Calculated properties

crystal; symmetry; case; method; frequency at 50% cumulative lattice thermal conductivity for 100 nm grains [1/cm]; frequency at 90% cumulative lattice thermal conductivity for 100 nm grains [1/cm]
Al4TiO8; C2/m; at 600 K; r2SCAN meta-GGA; 176; 454
clerite (MnSb2S4); -; absolute temperature 300 K; r2SCAN meta-GGA; 44; 99